Calculated properties

DFT-r2SCAN predicts that SrNiCuAl5 [Imm2] has a calculated band gap of 0.00 eV.
r²SCAN+U predicts that Y3Al3Cr2O12 [Ia-3d] has a calculated band gap of 3.51 eV.
DFT-r2SCAN gives Mg6RuZn12 [R-3] a calculated band gap of 0.00 eV.
DFT-HSE06 gives Er2ZrS5 [Pnma] (remark: 4f levels left out) a calculated band gap of 2.07 eV.
DFT-HSE06 predicts that CsRbAs [Pmma] has a calculated band gap of 0.21 eV.
DFT-r2SCAN predicts that LiPbYS3 [C2/m] has a calculated band gap of 1.99 eV.
DFT-HSE06 gives NaSrCoH6 [F-43m] a calculated band gap of 4.47 eV.
DFT-HSE06 gives AgBi2IrO8 [Cmmm] a calculated band gap of 0.00 eV.
DFT-HSE06 gives La2MgCrO6 [P-1] a calculated band gap of 2.45 eV.
DFT-HSE06 gives Tb5Dy3N8 [R-3m] (remark: 4f levels left out) a calculated band gap of 0.81 eV.
DFT-HSE06 gives KScS2 [R-3m] a calculated band gap of 2.82 eV.
DFT-HSE06 gives Ra3Pa2O7 [I4/mmm] a calculated band gap of 0.68 eV.
DFT-HSE06 predicts that Rb2TlMgF5 [Immm] has a calculated band gap of 5.62 eV.
DFT-HSE06 gives EuCrAmSnO6 [F-43m] a calculated band gap of 0.00 eV.
r²SCAN+rVV10 predicts that YMg2Bi2 [P-3m1] has a calculated band gap of 0.00 eV.
r²SCAN+rVV10 gives C22H10Cl2F2O4 [P2_1/c] a calculated band gap of 2.94 eV.
DFT-HSE06 gives RbAtF [I4/mmm] a calculated band gap of 1.65 eV.
DFT-HSE06 gives NaTlB2Cl8 [R-3] a calculated band gap of 6.57 eV.
DFT-HSE06 gives ordered TiPtGe0.5Si0.5 [Pm] a calculated band gap of 1.65 eV.
r²SCAN+rVV10 gives Ba2RuAuN [P4/mmm] a calculated band gap of 0.00 eV.
DFT-HSE06 gives Y2CrTiO6 [P2_1/c] a calculated band gap of 2.15 eV.
DFT-HSE06 predicts that SrAg2SnS4 [I222] has a calculated band gap of 1.11 eV.
DFT-HSE06 gives FrLaNb2O7 [P4/mmm] a calculated band gap of 3.06 eV.
DFT-r2SCAN predicts that V6CoPd [Pm-3] has a calculated band gap of 0.00 eV.
DFT-HSE06 predicts that GdLuS3 [Cmcm] has a calculated band gap of 1.43 eV.
DFT-HSE06 predicts that KLi2AsSe4 [I-42m] has a calculated band gap of 1.79 eV.
DFT-HSE06 predicts that ScSBr [Pmmn] has a calculated band gap of 3.08 eV.
DFT-r2SCAN gives Ba12Pd5In [Immm] a calculated band gap of 0.00 eV.
DFT-HSE06 predicts that PuIBrF [R3m] has a calculated band gap of 2.65 eV.
DFT-HSE06 predicts that Mg2Mn3O8 [R3m] has a calculated band gap of 3.21 eV.
DFT-HSE06 predicts that Nb3SiS6 [P6322] has a calculated band gap of 0.00 eV.
DFT-HSE06 predicts that montebrasite (LiAl(PO4)(OH)) has a calculated band gap of 7.94 eV.